DFT results

compound	case	method	remark	ground-state QTAIM charge of Si [e]	net Bader charge of the core-ionized silicon atom, core-hole charge included [e]	Bader electrons gained by the adsorbate upon core-hole creation (overestimates the charge transfer)
(101) face of alpha-cristobalite SiO₂ carrying 4.9 hydroxyls per square nanometre as single silanols	Si atom (in Cl2HO3Si; bonded to O and 2 Cl, and to O of the surface) of the adsorbed product of the step O-SiHCl2* + O3 → O-SiCl2(OOOH)* (earlier: SiHCl3 binds at O-H and loses Cl as HCl), coverage = 0.61/nm2	r²SCAN on r²SCAN+rVV10 geometries	the product may have lower forms	3.06	2.91	0.22
clean hexagonal 4H-SiC(112̄0)	Si atom (in SiH3; bonded to 3 H, and to C of the surface) of reacted SiH4 (split into SiH3 (on C) and H (on Si)), coverage = 0.93/nm2	r²SCAN on r²SCAN+rVV10 geometries	other products may be lower	2.62	1.60	0.82